Compound & Space group & Method & Result \\
\hline
orthorhombic Mg$_6$Ge$_2$Si & No. 71 & DFT (r2SCAN) & d$_{NN}$(Mg–Ge) 2.75 Å; d$_{NN}$(Mg–Si) 2.75 Å \\
rhombohedral YNb$_3$(PO$_4$)$_6$ & No. 146 & DFT (r2SCAN) & d$_{NN}$(P–O) 1.49 Å; d$_{NN}$(Nb–O) 1.94 Å; d$_{NN}$(Y–O) 2.20 Å \\
orthorhombic NaAs & No. 19 & DFT (r2SCAN) & As–As nearest-neighbor distance 2.46 Å; d$_{NN}$(Na–As) 2.95 Å \\
rhombohedral DyHI$_2$ & No. 160 & r²SCAN+rVV10 & d$_{NN}$(Dy–H) 2.29 Å; d$_{NN}$(Dy–I) 3.11 Å \\
MnAmO3 & Pnma & r²SCAN+U & d$_{NN}$(Mn–O) 1.92 Å; d$_{NN}$(Am–O) 2.34 Å \\
triclinic MgMn$_5$Cr(PO$_4$)$_6$ & No. 1 & r²SCAN+U & d$_{NN}$(P–O) 1.50 Å; d$_{NN}$(Mn–O) 1.84 Å; d$_{NN}$(Cr–O) 1.91 Å; d$_{NN}$(Mg–O) 2.03 Å \\
orthorhombic ZrZnIn & No. 38 & DFT (r2SCAN) & d$_{NN}$(Zn–In) 2.85 Å; d$_{NN}$(Zr–Zn) 2.87 Å; d$_{NN}$(Zr–In) 2.98 Å \\
tetragonal LaMoAsO & No. 129 & DFT (r2SCAN) & d$_{NN}$(La–O) 2.36 Å; d$_{NN}$(Mo–As) 2.60 Å \\
monoclinic CsTh$_2$(PO$_4$)$_3$ & No. 15 & DFT (r2SCAN) & d$_{NN}$(P–O) 1.52 Å; d$_{NN}$(Th–O) 2.38 Å; d$_{NN}$(Cs–O) 2.97 Å \\
monoclinic LiSrCoF$_6$ & No. 14 & r²SCAN+U & d$_{NN}$(Co–F) 1.86 Å; d$_{NN}$(Li–F) 1.93 Å; d$_{NN}$(Sr–F) 2.40 Å \\
CaIr2Zn3 & Cmcm & DFT (r2SCAN) & d$_{NN}$(Ir–Zn) 2.50 Å; d$_{NN}$(Ca–Zn) 2.98 Å \\
orthorhombic Li$_2$S$_2$O$_6$·2H$_2$O & No. 62 & r²SCAN+rVV10 & d$_{NN}$(H–O) 0.97 Å; d$_{NN}$(S–O) 1.45 Å; d$_{NN}$(Li–O) 2.04 Å \\
orthorhombic ZrRuIrZn & No. 47 & DFT (r2SCAN) & d$_{NN}$(Ir–Zn) 2.71 Å; d$_{NN}$(Zr–Ru) 2.71 Å \\
orthorhombic Mg$_8$RuAu$_2$ & No. 71 & DFT (r2SCAN) & d$_{NN}$(Mg–Au) 2.78 Å; d$_{NN}$(Mg–Ru) 2.80 Å \\
tetragonal SrZn$_2$AlSn & No. 107 & DFT (r2SCAN) & d$_{NN}$(Zn–Al) 2.60 Å; d$_{NN}$(Al–Sn) 2.73 Å; d$_{NN}$(Sr–Al) 3.42 Å \\
trigonal NaAgPtF$_6$ & No. 163 & DFT (r2SCAN) & d$_{NN}$(Pt–F) 1.95 Å; d$_{NN}$(Na–F) 2.30 Å; d$_{NN}$(Ag–F) 2.42 Å \\
triclinic Ag$_4$CuF$_7$ & No. 2 & r²SCAN+U & d$_{NN}$(Cu–F) 1.87 Å; d$_{NN}$(Ag–F) 2.12 Å \\
Pb3MnBr8 & C222 & r²SCAN+U+rVV10 & d$_{NN}$(Mn–Br) 2.70 Å; d$_{NN}$(Pb–Br) 2.97 Å \\
tetragonal Ru$_2$HfSi & No. 123 & DFT (r2SCAN) & d$_{NN}$(Ru–Hf) 2.66 Å; d$_{NN}$(Ru–Si) 2.66 Å \\
tetragonal RuRh$_3$ & No. 123 & DFT (r2SCAN) & d$_{NN}$(Ru–Rh) 2.66 Å; Rh–Rh nearest-neighbor distance 2.68 Å \\
monoclinic K$_3$LuV$_2$O$_8$ & No. 11 & DFT (r2SCAN) & d$_{NN}$(V–O) 1.67 Å; d$_{NN}$(Lu–O) 2.17 Å; d$_{NN}$(K–O) 2.61 Å \\
tetragonal LaSc$_2$Rh & No. 123 & DFT (r2SCAN) & d$_{NN}$(Sc–Rh) 2.79 Å; La–La nearest-neighbor distance 3.29 Å \\
orthorhombic Sc$_2$Zn$_3$Sn$_3$ & No. 47 & DFT (r2SCAN) & Zn–Zn nearest-neighbor distance 2.89 Å; d$_{NN}$(Zn–Sn) 2.91 Å; d$_{NN}$(Sc–Sn) 3.00 Å \\
monoclinic Na$_3$LaI$_6$ & No. 5 & r²SCAN+rVV10 & d$_{NN}$(La–I) 3.17 Å; d$_{NN}$(Na–I) 3.17 Å \\